Calculations on an O vacancy with added 2 H (charge +4; 0.7 Å into the amorphous InGa3Zn2O8 from the interface; nearest its centre are O at 1.4 Å, Ga at 1.8 Å and O at 1.9 Å) in a stack of a-Al2O3/a-InGa3Zn2O8 stack with PBEsol on HSE06 geometries (remark: atoms' shifts narrowly missed their lab check; one small model of the interface; includes a wider rearrangement of the stack; the passivant doesn't stay bonded at the defect) yield an O 1s ΔBE due to the defect (initial state, single atom, r = 3.7 Å from the defect centre) of 0.88 eV, an O 1s ΔBE due to the defect (initial state, single atom, r = 3.8 Å from the defect centre) of 0.85 eV, a Zn 2p ΔBE due to the defect (initial state, single atom, r = 3.9 Å from the defect centre) of 0.66 eV, an O 1s ΔBE due to the defect (initial state, single atom, r = 3.9 Å from the defect centre) of 0.95 eV, a Ga 2p ΔBE due to the defect (initial state, single atom, r = 4.0 Å from the defect centre) of 1.00 eV and an Al 2p ΔBE due to the defect (initial state, single atom, r = 4.3 Å from the defect centre) of 0.94 eV. Calculations on an O vacancy (charge 0; 1.8 Å into the monoclinic HfO2 from the interface; nearest its centre are Hf at 1.9 Å, Hf at 2.1 Å and Hf at 2.2 Å) in a stack of m-HfO2(001) on a-SiO2 with PBEsol on HSE06 geometries (remark: atoms' shifts narrowly missed their lab check; one small model of the interface) yield a defect-induced initial-state O 1s binding-energy shift averaged over 2 atoms 2.8 Å from the defect center (higher-valued of 2 site types at that distance) of 0.11 eV, an initial-state ΔBE(O 1s) due to the defect (avg. of 4 atoms, 3.0 Å from defect center) of 0.03 eV, an O 1s ΔBE due to the defect (initial state, single atom, r = 3.5 Å from the defect centre) of -0.02 eV, a Hf 4f ΔBE due to the defect (initial state, single atom, r = 3.5 Å from the defect centre) of 0.04 eV, an initial-state ΔBE(O 1s) due to the defect (avg. of 2 atoms, 3.6 Å from defect center) of 0.01 eV and an O 1s ΔBE due to the defect (initial state, single atom, r = 3.7 Å from the defect centre) of -0.03 eV. Calculations on an O vacancy with added H (charge +3; 1.9 Å into the amorphous Al2O3 from the interface; nearest its centre are H at 0.0 Å, O at 1.0 Å and O at 1.9 Å) in a stack of a-Al2O3/a-SiO2 stack with PBEsol on HSE06 geometries (remark: atoms' shifts narrowly missed their lab check; one small model of the interface; includes a wider rearrangement of the stack; atoms move off their sites; the passivant doesn't stay bonded at the defect) yield an O 1s ΔBE due to the defect (initial state, single atom, r = 2.8 Å from the defect centre) of 1.27 eV, a defect-induced initial-state O 1s binding-energy shift for one atom 2.9 Å from the defect center (lower-valued of 2 site types at that distance) of 0.47 eV, a defect-induced ΔE_B(O 1s) (initial state, one atom 2.9 Å from the defect center, higher of 2 distinct values there) of 0.94 eV, an Al 2p ΔBE due to the defect (initial state, single atom, r = 2.9 Å from the defect centre) of 1.59 eV, an O 1s ΔBE due to the defect (initial state, single atom, r = 3.2 Å from the defect centre) of 0.77 eV and a defect-induced initial-state O 1s binding-energy shift for one atom 3.4 Å from the defect center (lower-valued of 2 site types at that distance) of 0.11 eV. Calculations on an O vacancy (charge 0; 4.2 Å into the amorphous Al2O3 from the interface; nearest its centre are Al at 1.5 Å, Al at 1.7 Å and Al at 2.3 Å) in a stack of a-Al2O3/a-In3GaZn2O8 stack with PBEsol on HSE06 geometries (remark: atoms' shifts narrowly missed their lab check; one small model of the interface) yield a defect-induced O 1s XPS binding energy shift in the initial-state approximation for the one atom of the highest-valued of 3 types located 2.6 Å from the center of the defect of 0.23 eV, an O 1s ΔBE due to the defect (initial state, single atom, r = 2.7 Å from the defect centre) of -0.04 eV, an O 1s ΔBE due to the defect (initial state, single atom, r = 2.8 Å from the defect centre) of 1.32 eV, a defect-induced initial-state O 1s binding-energy shift for one atom 2.9 Å from the defect center (lower-valued of 2 site types at that distance) of 0.01 eV, a defect-induced ΔE_B(O 1s) (initial state, one atom 2.9 Å from the defect center, higher of 2 distinct values there) of 0.16 eV and an Al 2p ΔBE due to the defect (initial state, single atom, r = 2.9 Å from the defect centre) of -0.04 eV. With PBEsol on HSE06 geometries, we obtain for an O vacancy (charge 0; 3.9 Å into the amorphous SiO2 from the interface; nearest its centre are Si at 1.3 Å, Si at 1.3 Å and O at 2.2 Å) in a stack of SiO2 on (001) silicon (model 2) (remark: atoms' shifts narrowly missed their lab check; one small model of the interface) an O 1s ΔBE due to the defect (initial state, single atom, r = 3.8 Å from the defect centre) of -0.02 eV, a defect-induced initial-state Si 2p binding-energy shift for one atom 3.8 Å from the defect center (lower-valued of 2 site types at that distance) of 0.04 eV, a defect-induced ΔE_B(Si 2p) (initial state, one atom 3.8 Å from the defect center, higher of 2 distinct values there) of 0.15 eV, an initial-state ΔBE(Si 2p) due to the defect (avg. of 3 atoms, 4.0 Å from defect center) of 0.04 eV and an O 1s ΔBE due to the defect (initial state, single atom, r = 4.3 Å from the defect centre) of -0.02 eV. Calculations on interstitial H (charge 0; spin moment 1 μB; 0.3 Å into the amorphous SiO2 from the interface at the C face (000-1) of 4H-SiC; nearest its centre are H at 0.0 Å, C at 1.1 Å and O at 2.2 Å) in a stack of SiO2 on the (0001) and (000-1) surfaces of 4H-SiC with PBEsol on HSE06 geometries (remark: atoms' shifts narrowly missed their lab check; one small model of the interface) yield an O 1s ΔBE due to the defect (initial state, single atom, r = 2.7 Å from the defect centre) of 0.06 eV, a Si 2p ΔBE due to the defect (initial state, single atom, r = 3.2 Å from the defect centre) of 0.05 eV, a defect-induced C 1s BE shift without final-state effects (mean of 2 atoms 3.2 Å from the defect center, lower signed value of the 2 site types there) of -0.03 eV, a defect-induced ΔE_B(C 1s) (initial state, one atom 3.2 Å from the defect center, higher of 2 distinct values there) of 0.11 eV, a defect-induced initial-state C 1s binding-energy shift for one atom 3.3 Å from the defect center (lower-valued of 2 site types at that distance) of -0.09 eV and a defect-induced ΔE_B(C 1s) (initial state, one atom 3.3 Å from the defect center, higher of 2 distinct values there) of 0.01 eV. Calculations on an O vacancy (3.9 Å into the orthorhombic Hf0.5Zr0.5O2 from the electrode's outer plane that the polarization points away from; nearest its centre are O at 2.0 Å, O at 2.1 Å and O at 2.1 Å) in a stack of orthorhombic Hf0.5Zr0.5O2 between W(001) electrodes with 6.0 more O per nm² with PBEsol on r2SCAN geometries (remark: atoms' shifts narrowly missed their lab check; one small model of the interface; the stack has a lower, rebuilt form; includes a wider rearrangement of the stack) yield an O 1s ΔBE due to the defect (initial state, single atom, r = 2.0 Å from the defect centre) of -0.01 eV, a defect-induced initial-state O 1s binding-energy shift for one atom 2.1 Å from the defect center (lower-valued of 2 site types at that distance) of -0.21 eV, a defect-induced ΔE_B(O 1s) (initial state, one atom 2.1 Å from the defect center, higher of 2 distinct values there) of 0.54 eV, a Zr 3d ΔBE due to the defect (initial state, single atom, r = 2.2 Å from the defect centre) of 0.14 eV, a Hf 4f ΔBE due to the defect (initial state, single atom, r = 2.3 Å from the defect centre) of 0.23 eV and a Hf 4f ΔBE due to the defect (initial state, single atom, r = 2.5 Å from the defect centre) of -0.05 eV. Calculations on an O vacancy (charge 0; 2.0 Å into the amorphous Al2O3 from the interface; nearest its centre are In at 1.3 Å, Al at 1.9 Å and O at 2.8 Å) in a stack of a-Al2O3/a-InGaZnO4 stack with PBEsol on HSE06 geometries (remark: atoms' shifts narrowly missed their lab check; one small model of the interface; includes a wider rearrangement of the stack) yield an O 1s ΔBE due to the defect (initial state, single atom, r = 3.0 Å from the defect centre) of 0.26 eV, an Al 2p ΔBE due to the defect (initial state, single atom, r = 3.1 Å from the defect centre) of 0.50 eV, a defect-induced initial-state O 1s binding-energy shift for one atom 3.1 Å from the defect center (lower-valued of 2 site types at that distance) of 0.13 eV, a defect-induced initial-state O 1s binding-energy shift averaged over 2 atoms 3.1 Å from the defect center (higher-valued of 2 site types at that distance) of 0.35 eV, an Al 2p ΔBE due to the defect (initial state, single atom, r = 3.2 Å from the defect centre) of 0.41 eV and an O 1s ΔBE due to the defect (initial state, single atom, r = 3.3 Å from the defect centre) of -0.44 eV. Calculations on a Si dangling bond (backed by three Si) (charge +1; 1.0 Å into the Si from the interface; nearest its centre are Si at 0.0 Å, Si at 2.3 Å and Si at 2.3 Å) in a stack of HfSiO4 on Si(001) with PBEsol on HSE06 geometries (remark: atoms' shifts narrowly missed their lab check; one small model of the interface) yield a defect-induced initial-state O 1s binding-energy shift for one atom 4.3 Å from the defect center (lower-valued of 2 site types at that distance) of 0.14 eV and a defect-induced ΔE_B(O 1s) (initial state, one atom 4.3 Å from the defect center, higher of 2 distinct values there) of 0.31 eV. Calculations on a W vacancy (in the electrode's outer plane; nearest its centre are O at 2.0 Å, W at 2.6 Å and W at 2.6 Å) in a stack of monoclinic HfO2(010) film with W(110) top and bottom electrodes and 5.6 × 10¹⁴ cm⁻² of extra oxygen with PBEsol on r2SCAN geometries (remark: atoms' shifts narrowly missed their lab check; one small model of the interface) yield an O 1s ΔBE due to the defect (initial state, single atom, r = 2.0 Å from the defect centre) of -0.80 eV, an initial-state ΔBE(W 4f) due to the defect (avg. of 2 atoms, 2.6 Å from defect center) of 0.07 eV, a defect-induced initial-state W 4f binding-energy shift for one atom 2.7 Å from the defect center (lower-valued of 2 site types at that distance) of 0.02 eV, a defect-induced ΔE_B(W 4f) (initial state, one atom 2.7 Å from the defect center, higher of 2 distinct values there) of 0.46 eV, an O 1s ΔBE due to the defect (initial state, single atom, r = 2.8 Å from the defect centre) of 0.94 eV and a W 4f ΔBE due to the defect (initial state, single atom, r = 2.8 Å from the defect centre) of 0.00 eV. With PBEsol on r2SCAN geometries, we obtain for interstitial O (1.8 Å into the amorphous HfO2 from the electrode's outer plane; nearest its centre are O at 0.0 Å, Ti at 1.8 Å and Hf at 2.2 Å) in a stack of TiN(001)/amorphous HfO2/TiN(001) with an excess of 5.2 O atoms nm⁻² (remark: atoms' shifts narrowly missed their lab check; one small model of the interface; the stack has a lower, rebuilt form; includes a wider rearrangement of the stack; atoms move off their sites) a defect-induced initial-state O 1s binding-energy shift for one atom 3.5 Å from the defect center (lower-valued of 2 site types at that distance) of -0.16 eV, a defect-induced ΔE_B(O 1s) (initial state, one atom 3.5 Å from the defect center, higher of 2 distinct values there) of -0.02 eV and a Ti 2p ΔBE due to the defect (initial state, single atom, r = 3.5 Å from the defect centre) of -0.22 eV. With PBEsol on r2SCAN geometries, we obtain for Cl on O's site (1.6 Å into the orthorhombic Hf0.5Zr0.5O2 from the electrode's outer plane that the polarization points away from; nearest its centre are Cl at 0.0 Å, Ti at 2.4 Å and Ti at 2.5 Å) in a stack of TiN(111)/o-Hf0.5Zr0.5O2/TiN(111) capacitor with 5.6 excess O atoms/nm² (remark: atoms' shifts narrowly missed their lab check; one small model of the interface; the oxide has a head-to-head domain wall) an O 1s ΔBE due to the defect (initial state, single atom, r = 3.3 Å from the defect centre) of 0.24 eV.